compound  symmetry  system  theory  remark  result  measured
InGaPAs  P3m1  -1% uniaxial strain along [0001]  GW (G₀W₀@PBE)  -  calculated band gap 0.6 eV  -
CdTeMoO6  P-421m  -  rev-vdW-DF2  -  hole mass (harmonic mean over directions) 1.832 m_e  -
In2TeSe  R3m  -  PBE+D3(BJ)  -  volume 32 Å³ per atom  -
zinc-blende ZnSe  -  -  PET-MAD-S 1.6 (machine-learned potential)  -  shear modulus (Hill average) 29.85 GPa; Young's modulus (Hill average) 76.94 GPa; elastic constant C11 86.22 GPa; elastic constant C12 47.93 GPa; elastic constant C44 40.20 GPa  shear modulus 29.1 GPa, Young's modulus 70.3 GPa (polycrystal, CVD), C11 90 GPa (cubic), C12 48.8 GPa (cubic, 293 K), C44 44.1 GPa (cubic ZnS structure)
CuCoPtNi  Pmmm  -  DFT-PBEsol  doubtful: it includes the strain energy of another functional's geometry  energy of formation 0.0 eV per atom  -
Ruddlesden-Popper Sr2HfO4  I4/mmm  at 4 GPa  HSE06@PBE  -  calculated band gap 5.5 eV  -
Th2Cu  I4/mcm  -  DFT (LDA)  -  density of states within about 0.2 eV of the Fermi level 1.158 states/eV per atom  -
Ga2PAs  P3m1  lattice parameters set to In2PAs values  GFN1-xTB (tight binding)  without LO-TO splitting  top optical phonon 228 cm⁻¹  -